First-principles data

Ta diffusion along the Σ3 (112)[1-10] symmetric tilt grain boundary in fcc Rh | RPBE (remark: the same calculation in r2SCAN missed its lab check) | E_segr vs the solute in its ground-state site in bulk Rh (<0 = bound) -0.09 eV